rhombohedral Cs3SbF6 (R3)
functional: r²SCAN
total (electronic + ionic) dielectric constant: 9.6

YCuOSe (P4/nmm)
functional: PBEsol
calculated min. direct gap: 1.326 eV
experimental value: optical gap 2.58 eV (polycrystal, bulk)